With optB88-vdW//rev-vdW-DF2, we obtain for the reaction N2H4* → 2 NH2* on Rh(211) precovered with 1.7 (EtCp) per nm² (1.78 nm² cell) (remark: the same calculation in rev-vdW-DF2 missed its lab check on clean surfaces' barriers; any barrier to entering the layer is left out) an Ea,app (from the gas-phase reactant) of -1.21 eV.
Calculations on the dissociation of adsorbed CH3CH2I into adsorbed C2H5 and I on N(CH3)2-precovered Mo(110) (4.5 N(CH3)2 per nm²) (slab cell with a surface area of 1.12 nm²) with RPBE//rev-vdW-DF2 (remark: the layer rearranges into a higher form than its reference, and a lower one may exist; the barrier may be too low, as DFT didn't follow the whole path; any barrier to entering the layer is left out) yield an Ea,app (from the gas-phase reactant) of 0.72 eV.